Computed values

rhombohedral NbMoS2Se2 (space group R3m, #160) | vdW-DF-cx | calculated bandgap energy 0.00 eV